First-principles data

crystal	space group	functional	remark	highest Γ-point phonon frequency [cm-1]
Ni₂InSn	P6₃/mmc	PET-OMat-S (machine-learned potential)	without LO-TO splitting	212